DFT results

[r²SCAN+rVV10] Ir(111), with a quarter layer of O in fcc hollows (2×2), surface O atom (bonded to Ir, and to P of the adsorbate; 0.9 Å above the adsorbate-free surface's top heavy atom) beside reacted PCl3 (split into Cl2P (on Ir and O) and Cl (on Ir)), coverage 0.98 per nm² (remark: other products may be lower): internuclear distance of the oxygen-iridium bond = 2.16 Å, O–P(ads) bond length = 1.53 Å